compound; symmetry; system; functional; remark; result
KAuC2; P4/mmm; Hg substituting for Au, 1 in 8; vdW-DF; doubtful: it includes the strain energy of another functional's geometry; substitutional energy 1.63 eV
Eu2O2S; P-3m1, trigonal; -; hybrid DFT (HSE06); doubtful: it includes the strain energy of another functional's geometry; E_f -2.70 eV per atom